DFT results

diamond cubic Si, substitutional Sc, q = +1 by r²SCAN (remark: such values missed their lab check; one k-point can split like atoms by about 0.3 eV; the frozen core may make Si's shifts 10 to 20% too large) => initial-state Si 2p core-level binding-energy shift relative to the perfect crystal (single atom 2.4 Å from the defect center, lower value of the 2 inequivalent sites at that distance) -0.23 eV, average initial-state Si 2p core-level shift (CLS, binding-energy scale) from pristine bulk for 2 atoms in the shell 2.4 Å from the defect center, higher in value of the shell's 2 environments -0.17 eV, initial-state Si 2p core-level binding energy shift relative to the pristine crystal for an atom 2.9 Å from the defect center 0.83 eV, mean initial-state Si 2p binding energy shift of 3 atoms at 3.3 Å from the defect centre, relative to the pristine crystal 0.59 eV, mean initial-state Si 2p binding energy shift of 3 atoms at 3.8 Å from the defect centre, relative to the pristine crystal 0.54 eV, mean initial-state Si 2p binding energy shift of 2 atoms at 4.0 Å from the defect centre, relative to the pristine crystal 0.13 eV